Computed values

tetragonal Ti₂Fe₂Rh₂GaAl (No. 115) | r2SCAN meta-GGA | ΔHf -0.67 eV per atom
Cu2Mn2TeO6 (C2/m) | HSE06 hybrid DFT (remark: not the ground state) | ΔHf -1.11 eV per atom
Al3PAs2 (P-3m1) | r2SCAN meta-GGA | ΔHf -0.30 eV per atom
rhombohedral InGeSb (No. 160) | DFT (PBEsol) | ΔHf 0.11 eV per atom
rhombohedral Ba₃NiO₄ (No. 167) | DFT (PBEsol) | ΔHf -2.23 eV per atom
Zr4Pt2NiPd (P1), P1 order with 67% unlike pairs | r2SCAN+rVV10 (remark: doubtful: it includes the strain energy of another functional's geometry) | ΔHf -0.87 eV per atom
trigonal CsAg₂TlSe₂ (No. 164) | PET-OMat-S (machine-learned potential) | ΔHf -0.48 eV per atom
ScTiCo2 (P4/mmm) | OFR2 | ΔHf -0.42 eV per atom
tetragonal LuFeNO (No. 123) | OFR2 | ΔHf -1.55 eV per atom
trigonal SrRhO₆Br (No. 149) | MACE-MPA-0+D3(BJ) (machine-learned potential) | ΔHf -1.04 eV per atom
monoclinic In₃Al₃As₄Sb₂ (No. 8) | rev-vdW-DF2 (remark: doubtful: it includes the strain energy of another functional's geometry) | ΔHf -0.22 eV per atom
trigonal ZrMoGaC (No. 156) | r2SCAN meta-GGA | ΔHf -0.52 eV per atom
InAl4Sb2As3 (I-4m2) | r2SCAN meta-GGA | ΔHf -0.41 eV per atom
orthorhombic CuHg₂InS₄ (No. 31) | r2SCAN+SOC (remark: doubtful: it includes the strain energy of another functional's geometry) | ΔHf -0.46 eV per atom
monoclinic Al₃Cu₂Co₂ (No. 12) | MS1 (remark: doubtful: it includes the strain energy of another functional's geometry) | ΔHf -0.22 eV per atom
orthorhombic CsCa₂BiO₅ (No. 71) | r2SCAN meta-GGA | ΔHf -2.11 eV per atom
trigonal InAl₅P₂As₄ (No. 156) | DFT (PBEsol) | ΔHf -0.42 eV per atom
SrCd2F6 (C2/m) | PBEsol+D3(BJ) (remark: doubtful: it includes the strain energy of another functional's geometry) | ΔHf -2.70 eV per atom
trigonal ScHf₃C₂Te₂ (No. 164), P-3m1 order with 0% unlike pairs | HSE06 hybrid DFT (remark: doubtful: it includes the strain energy of another functional's geometry) | ΔHf -1.00 eV per atom
CAl4Br6O (R3m) | r2SCAN+D3(BJ) | ΔHf -0.86 eV per atom
rhombohedral W₅Al₂CN₂ (No. 166) | r2SCAN+SOC (remark: doubtful: it includes the strain energy of another functional's geometry) | ΔHf 0.04 eV per atom
YRu3Ni2 (P6/mmm) | RPA@PBEsol (remark: doubtful: it includes the strain energy of another functional's geometry) | ΔHf -0.06 eV per atom
hexagonal YSn₃N₄ (No. 194) | optB88-vdW | ΔHf -0.32 eV per atom
rhombohedral MgHf₂Pt₄Zn (No. 166) | r2SCAN meta-GGA | ΔHf -0.99 eV per atom
tetragonal Mo₄Ru₅Al (No. 123) | TM (remark: doubtful: it includes the strain energy of another functional's geometry) | ΔHf -0.07 eV per atom
monoclinic Hf₃S₄Te₂ (No. 12) | r2SCAN meta-GGA (remark: doubtful: it includes the strain energy of another functional's geometry) | ΔHf -1.52 eV per atom
tetragonal HfZrGe₂As₂ (No. 99) | RPA@r2SCAN | ΔHf -0.73 eV per atom
rhombohedral KNaSrCaBr₆ (No. 146) | rMS-RPBEl (remark: doubtful: it includes the strain energy of another functional's geometry) | ΔHf -1.94 eV per atom
tetragonal Na₂AgAsS₄ (No. 82) | DFT-LDA | ΔHf -0.66 eV per atom
Hf3Fe4Ga (R-3m) | MACE-MPA-0 (machine-learned potential) | ΔHf -0.29 eV per atom
orthorhombic Ag₄Co (No. 72) | r2SCAN meta-GGA | ΔHf 0.27 eV per atom
monoclinic Al₃GaNPAs₂ (No. 8) | DFT (PBEsol) | ΔHf -0.51 eV per atom